Ir2O2F3 (C2/c, #15); DFT-r2SCAN; elastic tensor component C11: 278 GPa; elastic tensor component C12: 109 GPa; elastic tensor component C13: 78.8 GPa; elastic tensor component C22: 199 GPa; elastic tensor component C23: 130 GPa; elastic tensor component C33: 191 GPa
ScZr2Fe9 (R-3m); DFT-r2SCAN; mean Bader effective charge Q_B of Sc: 1.59 e; mean Bader effective charge Q_B of Zr: 1.37 e; mean Bader effective charge Q_B of Fe: -0.48 e